Simulation summary

WPt3 in P4/mmm | PET-OMAD-S (machine-learned potential) | formation enthalpy: -0.2 eV atom⁻¹
Nb2Pd2LiAg in Amm2 | BEEF-vdW | V/N: 17 Å^3/atom